Calculated properties

Compound & Case & Method & Remark & Relative energy (rutile = 0) [meV per formula unit] \\
\hline
anatase-type TiO$_2$ with Ti-site co-doping by 2 Sc and 1 Mo per 8 formula units & lowest arrangement found, stress-free & DFT (PBEsol) & the same calculation in r2SCAN+rVV10 missed its lab check; these methods wrongly put other TiO2 phases below rutile & -33.5 \\